At the PBEsol level, Co3 Fe1 (space group P-3m1, No. 164) (ordered, space group P-3m1, 25% unlike pairs) shows a formation energy of 0.05 eV atom⁻¹.

At the PBE+D3(BJ) level, Bi1 Nb1 Se4 (space group P-6m2, No. 187) shows an average DOS within approximately ±0.2 eV of the Fermi level of 0.845 states/eV per atom.

At the PET-MAD-S 1.6 (machine-learned potential) level, Ge1 Si3 Ti4 (space group P2/m, No. 10) shows a mean atomic volume of 14.9 A^3/atom.

At the SCAN level, Al1 N5 Sc4 (space group R-3m, No. 166) shows a m_h* (harmonic average over directions) of 0.407 m_0.

At the PW91 level, C1 Cr1 Si1 Zr1 (space group R3m, No. 160) (at a pressure of 6 GPa) shows an average electron speed at the Fermi level of 2.187 10⁵ m/s.

According to LDA, Ba2LaTaO6 (space group C2/m) has a computed direct band gap of 3.700 eV.

According to r2SCAN, ThGe2 (space group I41/amd) has a mean atomic volume of 22.9 A^3/atom.

At the PBE+SOC level, PbSnSSe (space group R3m) (+1.6% biaxial strain in the (0001) plane) shows a total energy per atom referenced to zero strain of 3.293 meV/atom and a mean biaxial stress (tension positive) of 1.136 GPa.